Calculated properties

With HSE06, we obtain for Zn on the Pb site in orthorhombic lead zirconium oxide (Wyckoff site 4g, coordinated by 4 O atoms, average bond length 2.50 Å, chemical potentials set to those of the pure elements) (remark: not checked against measurements) a formation energy for EF in the middle of the band gap of 0.30 eV, a most stable charge state with the Fermi level at midgap of 0.00 e, a formation energy at the VBM for charge state +2 of -0.56 eV, a formation energy at the VBM for charge state 0 of 0.30 eV and a formation energy at the VBM for charge state -2 of 6.70 eV.